Computed values

| Formula | Theory | Stretch of the donor's bond [pm] |
|---|---|---|
| CF3NH2···NH(CH3)2 complex | B3LYP-D3(BJ) | 2.01 |